Computed values

- Mg2RuIn [P63/mmc]: PET-OMAD-S (machine-learned potential) lowest ω_opt(Γ) (< 0 if imaginary) 59.78 cm⁻¹
- C4H16Cl4FeN2 [P21/c]: r2SCAN+D3(BJ) lowest ω_opt(Γ) (< 0 if imaginary) 31.64 cm⁻¹
- Ti2Hf2Si3 [C2/m]: MACE-MPA-0 (machine-learned potential) lowest ω_opt(Γ) (< 0 if imaginary) 76.80 cm⁻¹
- V2LiNaS4 [P-3m1]: rVV10 lowest ω_opt(Γ) (< 0 if imaginary) 65.15 cm⁻¹